First-principles data

Au2HgSiSeTe3 (space group P1) by HSE => calculated VBM–CBM gap 0.62 eV
Pd2Au5AgHg (space group P-1, #2), 100% unlike-species pairs, P-1 ordering by PET-MAD-S 1.6 (machine-learned potential) => polycrystalline transverse sound velocity 1.259 km/s, elastic Debye temperature θD 163.6 K
MgZn2Hg2Te5 (space group Imm2, #44) by PET-OMat-S (machine-learned potential) => ΔEf -0.42 eV/atom
Cd6STe5 (space group P3m1, #156) by r2SCAN50 => calculated VBM–CBM gap 3.47 eV
CuFeBi (space group P4/nmm), -0.8% uniaxial strain along [001] by GGA-PBEsol => cell length a 3.935 angstrom, unit-cell edge length c 6.483 angstrom, theoretical density 10.86 g/cc, mean nearest-neighbor separation 2.622 angstrom, minimum first-shell distance around Cu 2.524 angstrom, d_max from Cu to its first coordination shell 2.883 angstrom
Ag5Ni3 (space group P2/m, #10) by r²SCAN => elastic Debye temperature θD 263.0 K
mercuric telluride (space group P63/mmc, #194), P = 0.5 GPa by GGA-PBEsol => theoretical density 8.231 g/cc, volumetric strain -1.527 %; vs expt.: HgTe (zincblende, F-43m) at ambient pressure: density = 8.07 g/cm³
TaAl (space group P4/mmm, #123) by r2SCAN+SOC => average DOS within approximately ±0.2 eV of the Fermi level 0.354 states/eV per atom